ScPdSn in P-62m
functional: DFT (r2SCAN)
cell volume per atom: 19.5 Å3/atom